Computed values

## P2S3 (P21/c)
PBEsol+D3 results
remark: doubtful: it includes the strain energy of another functional's geometry
ΔE_f: -0.28 eV/atom
experiment: P2S3 (phase not stated): formation enthalpy = -19.2 kcal/mol (relative to white phosphorus)

## Rb (I4/mmm), (001) surface, 21.3 Å film
WC results
electron work function: 0.77 eV
experiment: Rb (Im-3m): work function = 2.2 eV (approximate)

## rhombohedral Li4Pt3Si (R32), As substitutional on Si, 1 in every 4 substituted
r2SCAN results
unit-cell parameter a: 6.949 Å
c-axis lattice parameter: 16.37 Å
doped-site bond distance d_avg, averaged over the 10 nearest neighbours: 2.607 Å
atomic volume change ΔΩ/Ω_0: 1.073 %

## CaAuInGa (C2/m), (100) surface, 10.4 Å film
r2SCAN results
remark: doubtful
density of states within about 0.2 eV of the Fermi energy: 0.357 states/eV per atom

## cubic TiFeIrGa(110) surface (F-43m), slab thickness = 6.3 Å
PBEsol results
density of states within about 0.2 eV of the Fermi energy: 0.925 states/eV per atom
spin polarisation in the vicinity of the Fermi level: -41.05 %
maximum local spin moment: 1.879 Bohr magnetons

## hexagonal LaScO3 (P-6m2), Mg substitutional on Sc, 1 in every 12 substituted
r2SCAN results
unit-cell parameter a: 5.974 Å
c-axis lattice parameter: 3.017 Å
doped-site bond distance d_avg, averaged over the 6 nearest neighbours: 2.221 Å
atomic volume change ΔΩ/Ω_0: 0.042 %

## Hf2B3 (Cmcm), (100) surface, 3.4 Å film
HSEsol results
density of states within about 0.2 eV of the Fermi energy: 0.307 states/eV per atom

## tetragonal Lu2Ni2In(100) surface (P4/mbm), slab thickness = 7.2 Å
optB88-vdW results
remark: doubtful
density of states within about 0.2 eV of the Fermi energy: 0.761 states/eV per atom

## tetragonal Sc3SiN (P4/mbm)
PET-OMAD-S (machine-learned potential) results
cell volume per atom: 15.8 Å³ per atom

## trigonal Cs2LiCrBr6 (P-3m1)
CHGNet 0.3.0 (machine-learned potential) results
cell volume per atom: 33.4 Å³ per atom

## tetragonal YRuSn3 (I4mm)
SevenNet-l3i5 (machine-learned potential) results
remark: doubtful: it relaxed to a cell whose proportions differ from the given one's by over 8%
ΔE_f: -0.30 eV/atom

## K4H4Se2Mo5O23 (C2), F substituting for O (site 1 of 24), 1 in 46
PBEsol results
unit-cell parameter a: 19.51 Å
b-axis length: 10.18 Å
c-axis lattice parameter: 11.78 Å
doped-site bond distance d_avg, averaged over the 2 nearest neighbours: 1.453 Å
atomic volume change ΔΩ/Ω_0: -0.234 %

## tetragonal Ir2PdSi2 (P4/mbm), neutral Pd vacancy defect, 40-atom supercell, referenced to the pure elements
HSE06 results
remark: doubtful: it includes the strain energy of another functional's geometry
E_form: 1.01 eV

## rhombohedral Au6CuSn12 (R-3)
optB86b-vdW results
remark: doubtful
density of states within about 0.4 eV of the Fermi energy: 0.406 states/eV per atom

## Fe2Co5Pd5 (C2/m)
EAM (force field) results
bulk modulus B_0: 183 GPa

## monoclinic Nb3WNi4Ge4 (Pm)
HSE06 results
ΔE_f: -0.46 eV/atom

## tetragonal TaW3GeSi7 (P4mm)
LDA results
density of states within about 0.4 eV of the Fermi energy: 0.241 states/eV per atom

## monoclinic CsBe2I5 (C2), neutral Cs vacancy defect, supercell of 32 atoms
PBEsol+D3(BJ) results
remark: doubtful: the moment doesn't fit the electron count, so bands are partly filled on this k-mesh
total magnetic moment per cell: 0.857 Bohr magnetons
maximum local spin moment: 0.063 Bohr magnetons

## fluorite-type PtSn2(311) surface (Fm-3m), slab thickness = 3.9 Å
HSE06 results
remark: doubtful: it includes the strain energy of another functional's geometry
surface formation energy: 0.93 J m⁻²

## MnHfSb2 (P-3m1)
PET-OMat-S (machine-learned potential) results
shear modulus (VRH average): 40.23 GPa
VRH Young's modulus: 103.0 GPa
elastic stiffness c11: 111.1 GPa
elastic stiffness c12: 50.52 GPa
elastic stiffness c13: 68.39 GPa
elastic stiffness c33: 106.0 GPa

## triclinic LaGaAl2O6 (P-1)
MACE-MPA-0+D3(BJ) (machine-learned potential) results
θ_D from elastic constants: 514.4 K

## Zr2TiSe6, isolated sheet
LDA results
VBM depth below vacuum: 5.64 eV

## trigonal Zr5TiN6 (P-3m1), neutral O at an interstitial site, 36-atom supercell, referenced to the pure elements
HSE06 results
remark: doubtful: it includes the strain energy of another functional's geometry
E_form: -0.55 eV

## triclinic MgAgPdAl2 (P-1)
rSCAN results
remark: doubtful: it includes the strain energy of another functional's geometry
ΔE_f: -0.38 eV/atom